r²SCAN gives Pt1 Sc1 Sn1 in P-62c an interband ε_2 averaged over 800–2500 nm of 21.
r²SCAN gives Si7 Y4 in Pmm2 a bare Drude plasma energy of 3.25 eV, a lowest of the three principal unscreened plasma energies of 2.39 eV, a lowest plasmon frequency of 15.91 eV, a plasmonic figure of merit −ε′/ε″ at 633 nm of 0.08, a percentage of solar radiation absorbed by an opaque slab of 41 % and a daylight transmittance of a 10 nm film of 23 %.
r²SCAN predicts that Cu1 In1 S3 Ti1 in P21/m has a mean Bader atomic volume of copper of 11.8 Å3, a mean Bader atomic volume of indium of 26.5 Å3, a mean Bader atomic volume of titanium of 9.1 Å3 and a mean Bader atomic volume of sulfur of 24.6 Å3.
r²SCAN gives Cu1 Pd6 Y1 in P4/mmm a real part of the relative permittivity at 633 nm of -0.14 and an imaginary part of the relative permittivity at 633 nm of 17.
r²SCAN predicts that Ba2 O6 Tc1 Th1 in Fm-3m has a number of electrons in occupied 5p states per Ba atom of 5.9, a centre of gravity of the occupied Ba 5p states with respect to the top of the valence band of -12.82 eV, a number of electrons in occupied 6d states per Th atom of 1.6, a centre of gravity of the occupied Th 6d states with respect to the top of the valence band of -4.14 eV, a number of electrons in occupied 5f states per Th atom of 0.8 and a centre of gravity of the occupied Th 5f states with respect to the top of the valence band of -3.17 eV.
r2SCAN+U gives Cl1 Fe1 Li1 O4 W1 in P21/m a m_e* of 4.10 mₑ.
r²SCAN predicts that Cu4 Ni2 P6 Sr3 in Immm has an abs(C_Q) for Cu of 9.85 MHz and a frequency of the uppermost Cu NQR line of 5.02 MHz.
r²SCAN gives Sc2GaAl2 in Amm2 (remark: metallic, and in good metals electrons carry most of the heat) a Pugh ratio (K/G) of 1.37, a longitudinal speed of sound of 6.68 km s⁻¹, a v_t of 4.06 km s⁻¹, an average elastic wave velocity v_m of 4.49 km s⁻¹, a T_Debye of 506 K and a minimum lattice thermal conductivity κ_min of 1.2 W/(m·K).